Relaxed structures from a DFT study of Hf on Si's site near the interface of orthorhombic Hf0.5Zr0.5O2(100) on amorphous SiO2

They can include metastable forms and reference structures, such as a clean host or a free molecule. Learned potentials proposed many of the starting structures, and made any amorphous part.

A periodic cell (Hf26O174Si36Zr25, charge +2), relaxed in HSE06:
261
Lattice="11.3069 0 0 0.0483 11.343 0 0 0 25.8547" pbc="T T T"
O 10.046 7.659 0.004
O 2.757 6.582 0.118
O 11.098 10.245 0.135
O 6.776 1.09 0.185
O 4.857 7.762 0.178
O 9.34 1.939 0.285
O 1.331 6.668 0.301
O 7.341 8.822 0.268
O 4.876 4.3 0.429
O 2.578 10.916 0.384
Zr 2.419 1.73 0.899
Zr 9.057 4.104 1.03
Zr 0.21 8.565 1.162
Hf 5.859 2.858 1.349
Hf 1.116 4.817 1.266
Zr 4.658 6.009 1.312
Zr 6.925 10.759 1.316
Hf 10.555 0.575 1.38
Hf 8.268 7.387 1.437
Hf 3.735 9.56 1.415
O 4.264 1.63 1.81
O 8.841 10.747 1.756
O 10.879 3.628 1.875
O 6.575 6.283 1.918
O 2.027 8.551 1.939
O 7.67 3.358 2.439
O 0.956 1.046 2.494
O 1.968 3.337 2.542
O 3.063 5.551 2.476
O 9.976 7.949 2.498
O 5.441 10.108 2.514
O 8.888 5.626 2.559
O 6.513 1.066 2.742
O 4.253 7.872 2.729
O 11.121 10.174 2.663
O 0.657 6.208 2.871
O 5.277 4.094 3.004
O 7.565 8.631 2.992
O 3.121 10.746 3.046
O 9.806 1.583 3.117
Zr 4.712 0.577 3.719
Zr 0.21 2.769 3.708
Zr 7.059 5.116 3.702
Zr 2.474 7.336 3.675
Zr 9.347 9.693 3.703
Hf 7.998 1.792 4.043
Hf 3.428 4.061 4.006
Hf 10.298 6.327 4.041
Hf 1.288 10.87 4.007
Hf 5.747 8.575 4.055
O 3.561 2.012 4.489
O 10.364 4.261 4.515
O 5.871 6.526 4.518
O 1.317 8.783 4.502
O 8.124 11.078 4.522
O 2.798 5.791 5.047
O 9.606 8.094 5.045
O 0.542 1.245 5.059
O 7.327 3.552 5.06
O 5.105 10.342 5.067
O 8.498 5.824 5.22
O 6.21 1.286 5.33
O 1.701 3.526 5.261
O 3.979 8.064 5.283
O 10.777 10.363 5.256
O 9.225 2.024 5.748
O 4.707 4.256 5.701
O 0.246 6.535 5.675
O 7.003 8.814 5.706
O 2.534 11.092 5.699
Zr 2.338 1.791 6.33
Zr 9.121 4.077 6.328
Zr 4.601 6.323 6.321
Zr 0.104 8.621 6.296
Zr 6.887 10.889 6.327
Hf 10.388 0.614 6.649
Hf 8.15 7.414 6.633
Hf 3.68 9.676 6.645
Hf 5.866 2.885 6.689
Hf 1.368 5.116 6.668
O 6.451 6.232 7.12
O 1.943 8.577 7.137
O 4.162 1.746 7.205
O 10.96 3.986 7.172
O 8.709 10.826 7.18
O 0.853 1.12 7.598
O 9.927 7.942 7.638
O 7.643 3.431 7.718
O 3.143 5.665 7.659
O 5.442 10.227 7.676
O 8.793 5.684 7.849
O 11.054 10.207 7.831
O 4.29 7.974 7.874
O 6.549 1.154 7.975
O 2.001 3.389 7.951
O 0.767 6.268 8.325
O 7.549 8.557 8.333
O 9.796 1.756 8.412
O 5.253 3.97 8.409
O 3.098 10.828 8.369
Zr 6.957 5.214 8.941
Zr 2.52 7.423 8.895
Zr 9.245 9.723 8.912
Zr 4.78 0.629 8.991
Zr 0.2 2.874 8.975
Hf 10.235 6.404 9.205
Hf 1.252 10.801 9.166
Hf 5.722 8.696 9.314
Hf 7.959 1.916 9.371
Hf 3.44 4.015 9.381
O 5.721 6.604 9.682
O 1.228 8.75 9.657
O 10.335 4.347 9.835
O 3.572 1.961 10.013
O 8.339 11.272 9.975
O 0.674 1.206 10.089
O 2.745 5.815 10.245
O 9.623 8.145 10.236
O 5.183 10.461 10.264
O 7.321 3.696 10.406
O 8.433 5.963 10.412
O 10.742 10.366 10.369
O 3.907 8.194 10.538
O 6.222 1.438 10.631
O 1.63 3.527 10.637
O 7.051 8.962 10.94
O 4.687 4.313 11.042
O 0.03 6.546 11.018
O 9.182 2.206 11.139
O 2.281 10.829 11.118
Zr 2.193 1.525 11.529
Zr 9.045 4.273 11.514
Zr 4.456 6.409 11.451
Zr 0.146 8.657 11.464
Hf 9.989 0.395 11.67
Zr 6.742 10.952 11.716
Hf 1.237 5.249 11.87
Hf 8.246 7.559 11.852
Hf 5.9 3.034 12.117
O 6.383 6.417 12.144
O 1.835 8.238 12.296
Hf 3.355 9.508 12.37
O 10.866 3.979 12.521
O 0.29 1.468 12.563
O 8.461 11.123 12.601
O 3.013 5.81 12.833
O 9.9 8.188 12.891
O 10.978 10.326 12.947
O 3.46 0.936 12.986
O 8.766 5.804 13.003
O 6.072 1.263 13.142
O 5.187 10.383 13.119
O 7.431 3.822 13.215
O 4.608 7.767 13.17
O 1.878 3.256 13.289
Si 0.27 2.836 13.401
O 4.506 3.393 13.548
O 7.292 8.307 13.53
Si 6.099 7.272 13.564
Si 4.794 0.496 13.814
O 0.809 5.839 13.775
Si 10.344 9.284 14.032
Si 7.771 5.167 14.143
O 2.701 9.848 14.221
Si 2.283 6.114 14.33
Si 3.157 3.494 14.39
O 6.445 6.039 14.592
O 10.961 2.554 14.812
O 0.304 8.708 14.83
O 9.217 9.639 15.132
O 2.9 4.875 15.172
O 2.533 7.425 15.209
Si 1.866 8.907 15.22
O 4.761 0.663 15.436
O 2.871 2.34 15.483
O 8.606 4.982 15.502
O 0.323 0.218 16.058
Si 11.015 1.694 16.176
Si 4.107 1.833 16.386
O 9.398 7.369 16.424
O 5.084 3.136 16.526
O 9.474 1.55 16.619
Si 9.162 8.967 16.62
Si 9.341 5.784 16.714
O 1.761 9.491 16.746
O 10.756 5.028 16.948
O 0.537 2.616 17.207
Si 0.518 10.415 17.217
O 7.502 3.088 17.379
O 7.74 9.264 17.387
O 10.421 9.609 17.437
Si 6.033 3.606 17.747
O 3.654 1.452 17.902
Si 8.716 2.189 17.888
Si 11.104 3.824 17.98
O 6.084 5.191 18.09
O 8.635 5.589 18.143
O 0.838 11.175 18.614
O 9.797 3.127 18.667
O 8.122 0.98 18.754
Si 7.012 9.001 18.838
Si 7.293 5.869 18.963
O 5.516 2.839 19.071
O 0.817 4.386 19.075
O 5.397 9.195 19.149
O 7.226 7.45 19.15
Si 4.208 1.946 19.361
O 1.188 6.993 19.688
O 7.726 9.989 19.904
Si 8.419 0.069 20.039
Si 0.292 10.979 20.12
O 4.654 0.647 20.184
Si 1.081 5.457 20.201
O 10.027 11.162 20.203
O 3.248 2.779 20.394
O 7.379 5.185 20.422
O 0.623 9.46 20.53
O 3.106 8.579 20.57
Si 4.71 8.883 20.599
Si 1.552 8.195 20.702
O 2.437 5.158 21.003
O 0.906 0.666 21.159
O 4.959 4.561 21.194
O 7.927 0.902 21.31
O 11.169 5.439 21.299
O 5.467 7.621 21.269
Si 3.481 4.015 21.443
Si 6.483 4.714 21.672
O 4.932 10.031 21.723
Si 4.607 0.27 21.754
O 7.084 3.318 22.204
O 1.065 7.629 22.233
O 3.186 0.569 22.401
Si 7.172 1.73 22.431
Si 1.608 0.8 22.6
O 5.7 1.096 22.609
Si 0.13 6.235 22.653
Si 5.534 7.184 22.818
O 6.435 5.837 22.859
O 3.349 3.774 23.053
O 1.346 2.262 23.253
O 4.006 7.073 23.346
O 10.048 6.459 23.477
O 1.157 10.998 23.62
O 1.2 5.708 23.708
O 8.067 1.533 23.777
O 6.228 8.305 23.79
Hf 2.269 7.337 24.145
Si 2.5 2.964 24.182
O 3.361 1.861 24.981
Si 9.828 6.266 25.07
O 1.616 8.999 25.058
Si 1.228 10.726 25.22
Si 7.947 1.943 25.3
Si 5.923 8.731 25.299
O 1.888 3.652 25.602
O 7.426 3.428 25.695
O 8.379 5.872 25.725
O 0.702 1.018 25.787
O 10.67 5.071 25.797
O 5.297 10.16 25.771

A periodic cell (Hf26O174Si36Zr25, charge +1, net moment 1 μB), relaxed in HSE06:
261
Lattice="11.3069 0 0 0.0483 11.343 0 0 0 25.8547" pbc="T T T"
O 9.645 7.991 -0.001
O 11.174 10.313 0.061
O 6.711 0.99 0.169
O 0.382 6.862 0.154
O 9.247 1.905 0.313
O 2.774 5.904 0.32
O 7.106 8.742 0.297
O 4.816 4.091 0.448
O 2.394 11.098 0.442
Zr 2.394 1.916 0.977
Zr 9.048 4.124 0.971
Hf 1.002 4.989 0.967
Zr 11.259 8.62 1.167
Zr 4.618 5.81 1.31
Zr 6.841 10.637 1.296
Hf 5.88 2.764 1.401
Hf 8.196 7.379 1.412
Hf 3.512 9.629 1.361
Hf 10.44 0.651 1.458
O 8.773 10.747 1.729
O 4.211 1.601 1.837
O 1.852 8.504 1.844
O 10.842 3.684 1.859
O 6.539 6.234 1.879
O 0.923 1.128 2.49
O 7.671 3.346 2.457
O 1.978 3.49 2.468
O 9.89 7.951 2.54
O 5.313 10.183 2.476
O 8.849 5.635 2.589
O 4.162 8.002 2.619
O 11.011 10.257 2.683
O 6.48 1.056 2.753
O 3.291 5.653 2.782
O 0.686 6.188 2.871
O 7.461 8.745 2.936
O 5.285 4.025 3.027
O 9.772 1.625 3.136
O 2.999 10.758 3.051
Zr 0.24 2.878 3.64
Zr 2.44 7.35 3.63
Zr 4.652 0.588 3.7
Zr 7.029 5.126 3.678
Zr 9.257 9.716 3.727
Hf 7.946 1.837 4.043
Hf 10.292 6.323 4.016
Hf 5.651 8.609 3.993
Hf 1.202 10.922 4.017
Hf 3.409 4.106 4.069
O 3.487 2.016 4.487
O 10.334 4.276 4.523
O 5.83 6.568 4.482
O 1.242 8.813 4.479
O 8.086 11.12 4.531
O 9.559 8.116 5.038
O 0.485 1.315 5.051
O 7.282 3.582 5.078
O 5.047 10.363 5.051
O 8.467 5.845 5.217
O 2.716 5.856 5.157
O 3.934 8.098 5.244
O 6.155 1.309 5.326
O 1.67 3.571 5.252
O 10.716 10.399 5.265
O 4.678 4.297 5.725
O 0.17 6.551 5.699
O 6.964 8.845 5.664
O 2.457 11.112 5.71
O 9.155 2.05 5.767
Zr 2.291 1.82 6.312
Zr 9.095 4.108 6.315
Zr 4.556 6.372 6.306
Zr 0.068 8.641 6.271
Zr 6.845 10.905 6.306
Hf 10.347 0.655 6.63
Hf 8.109 7.44 6.598
Hf 3.631 9.703 6.622
Hf 5.844 2.905 6.686
Hf 1.345 5.159 6.678
O 6.414 6.257 7.109
O 1.912 8.58 7.12
O 4.12 1.772 7.196
O 10.927 4.007 7.178
O 8.667 10.857 7.174
O 0.814 1.148 7.602
O 9.885 7.971 7.627
O 7.617 3.456 7.725
O 3.139 5.677 7.704
O 5.397 10.254 7.657
O 8.76 5.712 7.841
O 11.022 10.233 7.817
O 1.97 3.416 7.945
O 4.26 8.003 7.852
O 6.511 1.181 7.967
O 0.747 6.301 8.335
O 7.511 8.591 8.31
O 9.766 1.777 8.417
O 5.235 3.979 8.418
O 3.06 10.846 8.36
Zr 6.931 5.239 8.924
Zr 2.499 7.448 8.889
Zr 9.215 9.749 8.885
Zr 4.739 0.656 8.97
Zr 0.17 2.898 8.963
Hf 1.211 10.837 9.146
Hf 10.201 6.434 9.186
Hf 5.697 8.723 9.292
Hf 7.927 1.942 9.354
Hf 3.414 4.053 9.363
O 1.206 8.784 9.637
O 5.692 6.631 9.673
O 10.317 4.375 9.834
O 3.535 1.984 10
O 8.296 11.293 9.959
O 0.633 1.231 10.1
O 9.601 8.171 10.221
O 5.158 10.486 10.246
O 2.718 5.845 10.255
O 10.71 10.391 10.35
O 7.302 3.722 10.404
O 8.41 5.989 10.395
O 3.889 8.219 10.528
O 6.193 1.467 10.618
O 1.603 3.554 10.632
O 7.025 8.978 10.925
O 4.666 4.333 11.036
O 11.31 6.568 11.011
O 9.16 2.226 11.129
O 2.254 10.856 11.104
Zr 4.444 6.427 11.444
Zr 0.134 8.68 11.437
Zr 2.169 1.555 11.519
Zr 9.036 4.292 11.496
Hf 9.984 0.424 11.656
Zr 6.739 10.977 11.681
Hf 8.235 7.582 11.833
Hf 1.214 5.271 11.861
Hf 5.893 3.056 12.099
O 6.378 6.419 12.135
O 1.826 8.255 12.268
Hf 3.347 9.53 12.316
O 10.845 3.989 12.545
O 0.266 1.489 12.583
O 8.457 11.135 12.581
O 3.001 5.813 12.822
O 9.897 8.207 12.873
O 10.987 10.344 12.92
O 3.455 0.96 12.96
O 8.766 5.828 12.974
O 6.067 1.277 13.123
O 5.178 10.395 13.076
O 7.435 3.835 13.201
O 4.608 7.767 13.161
O 1.878 3.266 13.278
Si 0.267 2.855 13.424
O 4.509 3.41 13.542
O 7.288 8.316 13.518
Si 6.1 7.274 13.553
Si 4.786 0.501 13.78
O 0.802 5.851 13.776
Si 10.365 9.299 14.005
Si 7.789 5.178 14.12
O 2.717 9.86 14.181
Si 2.283 6.114 14.318
Si 3.157 3.499 14.377
O 6.471 6.049 14.589
O 0.329 8.726 14.798
O 11.042 2.577 14.873
O 9.253 9.656 15.115
O 2.896 4.877 15.165
O 2.556 7.43 15.177
Si 1.895 8.911 15.179
O 4.75 0.643 15.404
O 8.671 4.98 15.448
O 2.876 2.343 15.472
O 0.426 0.245 16.113
Si 11.101 1.713 16.237
Si 4.116 1.816 16.36
O 9.487 7.364 16.371
O 5.118 3.098 16.488
Si 9.233 8.957 16.59
O 9.559 1.528 16.67
Si 9.417 5.777 16.655
O 1.819 9.47 16.711
O 10.82 5.016 16.939
Si 0.597 10.393 17.224
O 0.591 2.635 17.295
O 7.54 3.032 17.349
O 7.806 9.23 17.348
O 10.485 9.604 17.411
Si 6.072 3.56 17.706
O 3.67 1.439 17.877
Si 8.764 2.175 17.913
Si 11.133 3.854 18.037
O 6.12 5.152 18.017
O 8.675 5.574 18.056
O 9.809 3.152 18.687
O 0.954 11.067 18.65
O 8.175 0.982 18.805
Si 7.087 8.958 18.798
Si 7.337 5.825 18.882
O 5.553 2.799 19.032
O 7.273 7.4 19.094
O 5.484 9.179 19.111
O 0.777 4.441 19.174
Si 4.249 1.903 19.338
O 1.352 6.989 19.795
O 7.83 9.921 19.861
Si 8.503 0.004 20.038
O 4.685 0.58 20.127
Si 0.373 10.874 20.142
O 10.114 11.108 20.157
O 7.457 5.083 20.3
Si 1.171 5.466 20.314
O 3.329 2.716 20.414
O 3.226 8.663 20.584
Si 4.835 8.873 20.583
O 0.686 9.38 20.622
Si 1.71 8.181 20.831
O 2.567 5.085 21.004
O 0.97 0.568 21.184
O 5.093 4.446 21.244
O 5.566 7.577 21.207
O 8.018 0.753 21.362
Si 3.592 3.948 21.469
O 0.031 5.512 21.48
Si 6.646 4.634 21.61
Si 4.696 0.226 21.706
O 5.151 10.02 21.688
O 7.292 3.252 22.118
O 3.267 0.418 22.385
Si 7.257 1.674 22.407
O 1.363 7.639 22.371
O 5.734 1.155 22.522
Si 1.708 0.716 22.594
O 6.701 5.805 22.739
Si 5.675 7.061 22.732
Si 0.386 6.333 22.819
O 3.432 3.678 23.07
O 1.415 2.187 23.19
O 4.189 6.671 23.204
O 10.35 6.696 23.64
O 6.194 8.254 23.729
O 1.254 10.98 23.721
O 8.055 1.465 23.802
O 1.429 5.628 23.809
Si 2.519 2.901 24.17
Hf 2.78 6.9 24.508
O 3.309 1.782 25.008
Si 10.141 6.462 25.248
Si 5.76 8.558 25.243
Si 7.872 1.891 25.314
Si 1.098 11.191 25.298
O 2.399 8.75 25.406
O 1.84 3.579 25.541
O 10.621 4.843 25.599
O 7.356 3.379 25.701
O 4.779 7.368 25.736
O 5.048 9.939 25.741
O 0.52 1.3 25.813
O 8.588 5.908 25.817

A periodic cell (Hf26O174Si36Zr25), relaxed in HSE06:
261
Lattice="11.3069 0 0 0.0483 11.343 0 0 0 25.8547" pbc="T T T"
O 9.665 7.952 0
O 0.394 6.795 0.118
O 4.495 7.803 0.057
O 11.079 10.286 0.074
O 6.766 1.039 0.166
O 9.32 1.903 0.261
O 2.744 5.971 0.288
O 7.057 8.727 0.347
O 4.867 4.195 0.488
O 2.534 10.997 0.453
Zr 2.4 1.806 0.89
Hf 1.025 4.933 0.944
Zr 9.064 4.111 0.967
Zr 0.074 8.592 1.094
Zr 4.575 5.951 1.256
Zr 6.878 10.704 1.298
Hf 10.542 0.597 1.355
Hf 5.879 2.789 1.384
Hf 8.225 7.382 1.414
Hf 3.62 9.576 1.416
O 8.81 10.717 1.717
O 4.248 1.574 1.812
O 10.865 3.671 1.847
O 6.519 6.245 1.865
O 1.942 8.465 1.911
O 7.694 3.326 2.434
O 2.004 3.451 2.446
O 0.964 1.096 2.479
O 9.967 7.921 2.516
O 5.379 10.132 2.497
O 8.849 5.626 2.589
O 6.524 1.029 2.738
O 4.222 7.948 2.706
O 11.083 10.223 2.659
O 3.357 5.618 2.76
O 0.733 6.144 2.875
O 7.532 8.676 2.994
O 9.812 1.595 3.101
O 5.333 3.909 3.1
O 3.064 10.724 3.086
Zr 0.264 2.842 3.609
Zr 2.454 7.325 3.64
Zr 4.691 0.578 3.685
Zr 7.031 5.098 3.661
Zr 9.32 9.696 3.679
Hf 8.008 1.809 4.01
Hf 3.436 4.062 4.039
Hf 10.319 6.311 3.99
Hf 5.712 8.581 4.022
Hf 1.241 10.9 4.002
O 3.506 1.977 4.487
O 10.36 4.253 4.509
O 5.868 6.534 4.512
O 1.288 8.797 4.511
O 8.125 11.09 4.523
O 0.519 1.288 5.041
O 9.597 8.101 5.033
O 7.332 3.562 5.069
O 2.754 5.815 5.148
O 5.084 10.349 5.057
O 1.696 3.543 5.245
O 8.499 5.83 5.216
O 6.189 1.295 5.315
O 3.976 8.072 5.284
O 10.751 10.381 5.253
O 4.699 4.268 5.732
O 0.204 6.533 5.688
O 6.989 8.827 5.703
O 2.478 11.088 5.728
O 9.192 2.027 5.757
Zr 2.317 1.797 6.301
Zr 9.124 4.092 6.289
Zr 4.583 6.339 6.306
Zr 0.096 8.625 6.259
Zr 6.877 10.894 6.291
Hf 10.379 0.632 6.613
Hf 8.148 7.418 6.59
Hf 3.663 9.684 6.62
Hf 5.878 2.887 6.668
Hf 1.371 5.135 6.659
O 6.442 6.246 7.12
O 1.935 8.568 7.137
O 4.152 1.755 7.193
O 10.955 3.987 7.171
O 8.695 10.843 7.177
O 0.833 1.135 7.596
O 9.91 7.958 7.631
O 7.643 3.445 7.721
O 3.155 5.661 7.706
O 5.426 10.242 7.66
O 8.789 5.696 7.841
O 11.048 10.217 7.815
O 1.996 3.397 7.941
O 4.281 7.989 7.875
O 6.542 1.167 7.965
O 0.765 6.282 8.331
O 7.542 8.573 8.331
O 9.787 1.763 8.418
O 5.26 3.969 8.417
O 3.086 10.835 8.371
Zr 0.188 2.888 8.949
Zr 6.953 5.23 8.913
Zr 2.511 7.439 8.883
Zr 9.239 9.738 8.879
Zr 4.763 0.646 8.959
Hf 1.234 10.823 9.14
Hf 10.223 6.425 9.181
Hf 7.949 1.936 9.347
Hf 3.435 4.047 9.348
Hf 5.72 8.714 9.287
O 5.712 6.62 9.681
O 1.222 8.772 9.653
O 10.329 4.365 9.83
O 3.56 1.977 9.998
O 8.325 11.287 9.971
O 0.663 1.22 10.087
O 9.617 8.164 10.228
O 5.183 10.478 10.244
O 2.736 5.836 10.255
O 7.316 3.715 10.406
O 8.426 5.982 10.4
O 10.732 10.384 10.354
O 3.902 8.214 10.542
O 6.213 1.461 10.617
O 1.62 3.547 10.624
O 7.037 8.974 10.941
O 4.676 4.327 11.037
O 11.328 6.563 11.01
O 9.173 2.224 11.134
O 2.278 10.849 11.11
Zr 4.46 6.423 11.438
Zr 0.139 8.675 11.443
Zr 2.188 1.55 11.503
Zr 9.048 4.289 11.494
Hf 9.982 0.415 11.651
Zr 6.745 10.975 11.681
Hf 1.236 5.267 11.848
Hf 8.242 7.574 11.832
Hf 5.905 3.055 12.089
O 6.388 6.417 12.141
O 1.826 8.256 12.288
Hf 3.355 9.519 12.323
O 10.862 3.994 12.521
O 0.28 1.485 12.567
O 8.459 11.139 12.591
O 3.011 5.824 12.823
O 9.896 8.201 12.879
O 10.972 10.344 12.933
O 3.461 0.978 12.967
O 8.771 5.819 12.99
O 6.076 1.281 13.121
O 5.177 10.404 13.087
O 7.436 3.832 13.211
O 4.615 7.77 13.166
O 1.885 3.276 13.268
Si 0.277 2.857 13.396
O 4.519 3.417 13.545
O 7.296 8.31 13.528
Si 6.105 7.274 13.556
Si 4.792 0.517 13.78
O 0.806 5.855 13.764
Si 10.344 9.298 14.014
Si 7.782 5.177 14.128
O 2.711 9.865 14.189
Si 2.281 6.127 14.312
Si 3.162 3.512 14.368
O 6.458 6.047 14.591
O 11.016 2.6 14.835
O 0.309 8.729 14.812
O 9.221 9.638 15.125
O 2.897 4.889 15.16
O 2.536 7.44 15.187
Si 1.877 8.925 15.184
O 4.765 0.681 15.405
O 2.867 2.358 15.465
O 8.629 4.994 15.484
O 0.35 0.248 16.05
Si 11.044 1.724 16.188
Si 4.108 1.845 16.358
O 9.435 7.368 16.424
O 5.073 3.156 16.509
O 9.493 1.563 16.599
Si 9.189 8.965 16.612
Si 9.358 5.782 16.707
O 1.785 9.508 16.711
O 10.762 5.018 16.966
Si 0.547 10.43 17.195
O 0.536 2.627 17.26
O 7.498 3.083 17.327
O 7.766 9.241 17.388
O 10.448 9.624 17.412
Si 6.037 3.604 17.728
O 3.665 1.44 17.867
Si 8.703 2.183 17.859
Si 11.084 3.829 18.03
O 6.092 5.184 18.096
O 8.632 5.585 18.123
O 0.877 11.178 18.59
O 8.095 0.969 18.709
O 9.758 3.119 18.669
Si 7.037 8.985 18.843
O 5.539 2.805 19.037
Si 7.306 5.858 18.971
O 5.423 9.158 19.136
O 0.73 4.392 19.171
O 7.261 7.438 19.174
Si 4.227 1.915 19.332
O 1.245 6.973 19.717
O 7.746 9.99 19.893
Si 8.429 0.077 20.005
O 4.678 0.606 20.133
Si 0.301 10.938 20.082
O 10.043 11.196 20.121
Si 1.087 5.463 20.284
O 3.271 2.738 20.362
O 7.401 5.167 20.419
O 0.572 9.403 20.436
O 3.1 8.678 20.512
Si 4.71 8.866 20.586
Si 1.571 8.2 20.729
O 2.486 5.111 20.977
O 0.926 0.577 21.151
O 4.997 4.495 21.168
O 7.959 0.917 21.278
O 5.382 7.567 21.27
Si 3.511 3.969 21.425
O 11.248 5.495 21.441
Si 4.644 0.238 21.711
Si 6.505 4.7 21.677
O 5.027 10.014 21.687
O 7.133 3.316 22.205
O 1.15 7.705 22.246
O 3.217 0.492 22.351
Si 7.197 1.726 22.415
O 5.714 1.108 22.546
Si 1.643 0.721 22.582
O 6.425 5.827 22.847
Si 0.284 6.364 22.758
Si 5.444 7.126 22.827
O 3.386 3.694 23.021
O 1.375 2.196 23.178
O 3.957 6.92 23.381
O 10.254 6.664 23.617
O 1.215 10.947 23.635
O 8.057 1.49 23.767
O 1.372 5.75 23.753
O 6.093 8.281 23.8
Si 2.509 2.889 24.133
Hf 2.446 7.179 24.622
O 3.372 1.812 24.955
Si 10.118 6.426 25.235
O 1.73 9.006 25.19
Si 1.249 10.739 25.246
Si 7.926 1.914 25.291
Si 5.705 8.728 25.286
O 1.822 3.547 25.507
O 10.617 4.811 25.577
O 7.401 3.397 25.678
O 0.688 1.046 25.774
O 8.579 5.885 25.825
O 5.161 10.18 25.752
